We ran HSE06 on Ti2TaMoC3 in P-1 (P-1 order with 60% unlike pairs) (remark: doubtful: it includes the strain energy of another functional's geometry) and found that its E − E(P$\bar{1}$ order, 80% unlike pairs) is -8.855 meV/atom.